First-principles data

At the DFT (r2SCAN) level, an O atom (bonded to 2 In and 2 Ga; 2.66 Å from the defect) at an O vacancy holding one H (charge +1; as H on metal; the missing O was bonded to 1 In and 3 Zn; nearest metals Zn at 1.9 Å, Zn at 2.3 Å, In at 2.6 Å, Zn at 2.9 Å and Ga at 3.2 Å) in amorphous InGaZnO4 (cooled at 270 K/ps) (remark: not checked against measurements; a learned potential made the glass; includes a lasting rearrangement of the glass; without the cell's charged background, about 0.2 eV higher per unit of positive charge; with the core hole its sign may differ) shows an initial-state oxygen 1s core-electron binding energy minus its mean value in the film without defects of 0.29 eV and an initial-state O 1s core-level binding energy shift relative to the same atom in the defect-free structure of -0.15 eV.